Calculated properties

Calculations on the reaction O-H* + Ru(tmm)(CO)3 → O-Ru(CO)3(tmm·H)* (Ru(tmm)(CO)3 = tricarbonyl(trimethylenemethane)ruthenium) at a full inhibitor layer of aniline (bound by aniline + OH* → C6H6N* + H2O; 3.6 per nm²) on native oxide of Co metal (wurtzite CoO(0001) model, 5.7 bridging OH groups per nm²) (1.40 nm² supercell, gas pressure 10 Pa) with transition-state theory on rev-vdW-DF2//r2SCAN+rVV10 (remark: not checked against measurements; an upper limit; from a constrained structure, not a true saddle; the true top may be higher; this method nearly closes the oxide's gap; with estimated vibrations) yield a log10 of the rate constant of the reaction from the adsorbed state in s⁻¹ (250 °C) of -13.7.

With transition-state theory on optB88-vdW//r2SCAN+rVV10, we obtain for the reaction [C6H13S]* + Ru(EtCp)2 → EtCp* + [C6H13S]Ru(EtCp) (Ru(EtCp)2 = bis(ethylcyclopentadienyl)ruthenium) at a full inhibitor layer of hexanethiol (bound by HexSH → C6H13S* + ½ H2; 5.7 per nm²), less one molecule per cell, on bare ruthenium(0001) (1.57 nm² supercell, gas pressure 10 Pa) (remark: not checked against measurements; an inhibitor lifts off the surface, over an unknown barrier; from a constrained structure, not a true saddle; includes a rearrangement of the surface; the top may be a constrained point on the way into the layer; with estimated vibrations) a log10 of the rate constant of the reaction from the adsorbed state in s⁻¹ (250 °C) of -20.2.

With transition-state theory on rev-vdW-DF2//r2SCAN+rVV10, we obtain for the reaction Si-H* + Ru(dmpd)2 → Si-Ru(dmpd)* + Hdmpd (with further changes of bonds; Ru(dmpd)2 = bis(2,4-dimethylpentadienyl)ruthenium) on silicon (100) surface, 2×1 dimer reconstruction, with one hydrogen atom on each dimer atom (1.18 nm² supercell, gas pressure 10 Pa) (remark: this method missed its lab check on sticking probabilities; a lower path may exist; crowded by its periodic images; the saddle may be that of another motion) a log10 of the rate constant of the reaction from the adsorbed state in s⁻¹ (250 °C) of 1.7, a log10 of the reverse rate constant in s⁻¹ (250 °C) of 3.4 and a log10 of the reaction probability per collision (250 °C) of -11.2.

With transition-state theory on HSE06-D3(BJ)//r2SCAN+rVV10, we obtain for the reaction Ru(dmpd)* + H2 → RuH* + Hdmpd on Ru(dmpd)2-dosed a-TiO2, 4.1 OH/nm², i.e. O-H* + Ru(dmpd)2 → O-Ru(dmpd)* + Hdmpd (1.46 nm² supercell, gas pressure 10 Pa) (remark: not checked against measurements; one patch of a glass that a learned potential made; the precursor's own reaction is doubtful; with estimated vibrations) a log10 of the rate constant of the reaction from the adsorbed state in s⁻¹ (250 °C) of 9.6.

With transition-state theory on ωB97M-V//r2SCAN+rVV10, we obtain for the reaction Co(CO)2* + H2 → CoH(CO)2* + H* (with that H on an atom that held the fragment) on amorphous Al2O3 with 7.2 OH per nm², carrying the product of O-H* + CoCp(CO)2 → O-Co(CO)2* + CpH (1.11 nm² cell, gas at 10 Pa) (remark: not checked against measurements; one patch of a glass that a learned potential made; the slab has a lower form; with estimated vibrations) a log10 of the rate constant of the reaction from the adsorbed state in s⁻¹ (250 °C) of 2.4.

With transition-state theory on HSE06-D3(BJ)//r2SCAN+rVV10, we obtain for the reaction Si-H* + Ru(tmm)(CO)3 → Si-Ru(CO)3(tmm·H)* (Ru(tmm)(CO)3 = tricarbonyl(trimethylenemethane)ruthenium) on β-Si3N4(0001) slab with coverages of 6.0 nm⁻² for Si-H and 6.0 nm⁻² for NH (1.50 nm² supercell, gas pressure 10 Pa) (remark: r2SCAN+rVV10 missed its lab check on sticking probabilities; from a constrained structure, not a true saddle; with estimated vibrations) a log10 of the rate constant of the reaction from the adsorbed state in s⁻¹ (250 °C) of -9.4.

Calculations on the reaction O-H* + Mo(C6H6)2 → O-Mo(C6H6)(C6H6·H)* on H/O/TiN(111) with a full O layer on the next-layer N sites and an H:O ratio of 1:3, H sitting on O (0.93 nm² supercell, gas pressure 10 Pa) with transition-state theory on rev-vdW-DF2//r2SCAN+rVV10 (remark: this method missed its lab check on sticking probabilities; a lower path may exist; the path was followed in a higher electronic state; with estimated vibrations) yield a log10 of the rate constant of the reaction from the adsorbed state in s⁻¹ (250 °C) of -4.1.

With transition-state theory on optB88-vdW//r2SCAN+rVV10, we obtain for the reaction O-[C10H23Si]* + MoO2Cl2 → O-MoOCl2(O[C10H23Si])* at a full inhibitor layer of (dimethylamino)dimethyl(octyl)silane (bound by SiMe2(nOct)(NMe2) + H* → SiC10H23* + C2H7N; 2.8 per nm²) on a-SiO2 (4.1 OH/nm²) (1.45 nm² supercell, gas pressure 10 Pa) (remark: not checked against measurements; an unconfirmed saddle; one patch of a glass that a learned potential made; the slab has a lower form; with estimated vibrations) a log10 of the rate constant of the reaction from the adsorbed state in s⁻¹ (400 °C) of -3.7.

Calculations on the reaction Hf(NMe2)4 → C8H23HfN4* + H* (by C-H scission; Hf(NMe2)4 = tetrakis(dimethylamido)hafnium) at a full inhibitor layer of butanethiol (bound by BuSH → C4H9S* + H*; 5.1 per nm²) on pristine C54-TiSi2(001) (1.57 nm² supercell, gas pressure 10 Pa) with transition-state theory on r2SCAN+rVV10 (remark: not checked against measurements; a higher saddle may lie on the way; an unconfirmed saddle; the slab has a lower form; with estimated vibrations) yield a log10 of the rate constant of the reaction from the adsorbed state in s⁻¹ (250 °C) of -22.4 and a log10 of the reaction probability per collision (250 °C) of -36.9.

Calculations on the reaction Ru(tmm)(CO)3 → Ru(tmm)(CO)2* + CO* (Ru(tmm)(CO)3 = tricarbonyl(trimethylenemethane)ruthenium) on (2×1) oxygen-covered Mo(110) surface (½ ML in threefold sites) (1.12 nm² supercell, gas pressure 10 Pa) with transition-state theory on optB88-vdW//r2SCAN+rVV10 (remark: r2SCAN+rVV10 missed its lab check on sticking probabilities; a lower, reacted state exists) yield a log10 of the rate constant of the reaction from the adsorbed state in s⁻¹ (250 °C) of 10.5.

Calculations on the reaction O-H* + Hf(NMe2)4 → O-Hf(NMe2)3* + HNMe2 (Hf(NMe2)4 = tetrakis(dimethylamido)hafnium) at a full inhibitor layer of 3-hexyne (bound by hexyne + H* → C6H11*; 2.7 per nm²), less one molecule per cell, on amorphous MoO3 with 4.1 OH/nm² (model of the native oxide on Mo) (1.46 nm² supercell, gas pressure 10 Pa) with transition-state theory on HSE06-D3(BJ)//r2SCAN+rVV10 (remark: not checked against measurements; a surface atom is drawn up, over an unknown barrier; from a constrained structure, not a true saddle; one patch of a glass that a learned potential made; with estimated vibrations) yield a log10 of the rate constant of the reaction from the adsorbed state in s⁻¹ (250 °C) of 12.7, a log10 of the reverse rate constant in s⁻¹ (250 °C) of 5.2 and a log10 of the reaction probability per collision (250 °C) of 0.0.

With transition-state theory on ωB97M-V//r2SCAN+rVV10, we obtain for the reaction Mo(NtBu)2(NMe2)* + H2 → MoH(NtBu)(NHtBu)(NMe2)* on hydroxylated monoclinic ZrO2(-111), with 4.5 bridging OH per nm², carrying the product of O-H* + Mo(NtBu)2(NMe2)2 → O-Mo(NtBu)2(NMe2)* + HNMe2 (1.33 nm² supercell, gas pressure 10 Pa) (remark: not checked against measurements; with estimated vibrations) a log10 of the rate constant of the reaction from the adsorbed state in s⁻¹ (250 °C) of -7.7.

With transition-state theory on rev-vdW-DF2//r2SCAN+rVV10, we obtain for the reaction MoO2Cl2 → MoO2Cl* + Cl* at a full inhibitor layer of aniline (bound by aniline → C6H6N* + ½ H2; 3.5 per nm²) on W(110), with half a layer of O in threefold hollows (2×1) (1.70 nm² cell, gas at 10 Pa) (remark: not checked against measurements; from a constrained structure, not a true saddle; the top may be a constrained point on the way into the layer; with estimated vibrations) a log10 of the rate constant of the reaction from the adsorbed state in s⁻¹ (400 °C) of 6.7.

With transition-state theory on optB88-vdW//r2SCAN+rVV10, we obtain for the reaction [CH3S]* + Ru(tmm)(CO)3 → [CH3S]Ru(tmm)(CO)2* + CO (Ru(tmm)(CO)3 = tricarbonyl(trimethylenemethane)ruthenium) at a full inhibitor layer of methanethiol (bound by MeSH → CH3S* + ½ H2; 6.1 per nm²) on bare Cu(111) (1.48 nm² cell, gas at 10 Pa) (remark: not checked against measurements; an unconfirmed saddle; with estimated vibrations) a log10 of the rate constant of the reaction from the adsorbed state in s⁻¹ (250 °C) of -5.8 and a log10 of the reaction probability per collision (250 °C) of -17.9.

With transition-state theory on rev-vdW-DF2//r2SCAN+rVV10, we obtain for the reaction [C5H7O2]* + Ru(tmm)(CO)3 → [C5H7O2]Ru(tmm)(CO)2* + CO (Ru(tmm)(CO)3 = tricarbonyl(trimethylenemethane)ruthenium) at a full inhibitor layer of acetylacetone (enol) (bound by Hacac + OH* → C5H7O2* + H2O; 2.5 per nm²) on disordered RuO2 layer on Ru(0001), with 3.8 OH per nm² (a model of ruthenium's native oxide) (1.57 nm² cell, gas at 10 Pa) (remark: not checked against measurements; its electronic state is in doubt; one patch of a glass that a learned potential made; with estimated vibrations) a log10 of the rate constant of the reaction from the adsorbed state in s⁻¹ (250 °C) of -2.7.

With transition-state theory on optB88-vdW//r2SCAN+rVV10, we obtain for the reaction O-H* + HfCl4 → O-HfCl3* + HCl at a full inhibitor layer of 1,2,4-triazole (bound by triazole + OH* → C2H2N3* + H2O; 4.2 per nm²) on a-HfO2 (6.7 OH/nm²) (1.19 nm² supercell, gas pressure 10 Pa) (remark: not checked against measurements; from a constrained structure, not a true saddle; one patch of a glass that a learned potential made; with estimated vibrations) a log10 of the rate constant of the reaction from the adsorbed state in s⁻¹ (250 °C) of -11.4.

With transition-state theory on optB88-vdW//r2SCAN+rVV10, we obtain for the reaction Hf(MeCp)2Me(OMe) → C14H19HfO* + H* (by C-H scission; Hf(MeCp)2Me(OMe) = methoxo(methyl)bis(methylcyclopentadienyl)hafnium) on bare platinum(111) (1.07 nm² supercell, gas pressure 10 Pa) (remark: r2SCAN+rVV10 missed its lab check on sticking probabilities; its electronic state is in doubt; with estimated vibrations) a log10 of the rate constant of the reaction from the adsorbed state in s⁻¹ (250 °C) of 3.6.

With transition-state theory on optB88-vdW//r2SCAN+rVV10, we obtain for the reaction Si-H* + GeCl4 → Si-Cl* + GeHCl3 on Si0.5Ge0.5(100)-(2×1), with one H on each dimer atom (1.22 nm² cell, gas at 10 Pa) (remark: r2SCAN+rVV10 missed its lab check on sticking probabilities; one random arrangement of the alloy; with estimated vibrations) a log10 of the rate constant of the reaction from the adsorbed state in s⁻¹ (250 °C) of 1.5.

Calculations on the reaction MoO2Cl2 → MoOCl2* + O* on bare rhodium(111) (0.99 nm² supercell, gas pressure 10 Pa) with transition-state theory on rev-vdW-DF2//r2SCAN+rVV10 (remark: this method missed its lab check on sticking probabilities; its electronic state is in doubt; r2SCAN+rVV10's magnetism here may be an artefact; with estimated vibrations) yield a log10 of the rate constant of the reaction from the adsorbed state in s⁻¹ (250 °C) of 5.6.

With transition-state theory on rev-vdW-DF2//r2SCAN+rVV10, we obtain for the reaction RuCpEt(CO)2 → C9H9O2Ru* + H* (by C-H scission, with the H going to the surface's N; RuCpEt(CO)2 = dicarbonyl(cyclopentadienyl)(ethyl)ruthenium) on clean distorted cubic-phase TaN(100) (1.54 nm² supercell, gas pressure 10 Pa) (remark: this method missed its lab check on sticking probabilities; a structure isn't fully relaxed; its electronic state is in doubt; the ideal slab's distortion is peculiar to this cell; with estimated vibrations) a log10 of the rate constant of the reaction from the adsorbed state in s⁻¹ (250 °C) of -1.4.

With transition-state theory on optB88-vdW//r2SCAN+rVV10, we obtain for the reaction Mo(CO)3(cht·H)* + H2 → MoH(CO)3(cht·H)* + H* (with that H on an atom that held the fragment) on amorphous WO3 with 4.1 OH per nm² (a model of tungsten's native oxide), carrying the product of O-H* + Mo(cht)(CO)3 → O-Mo(CO)3(cht·H)* (1.46 nm² supercell, gas pressure 10 Pa) (remark: not checked against measurements; a lower path may exist; an unconfirmed saddle; one patch of a glass that a learned potential made; the precursor's own reaction is doubtful; with estimated vibrations) a log10 of the rate constant of the reaction from the adsorbed state in s⁻¹ (250 °C) of -1.7.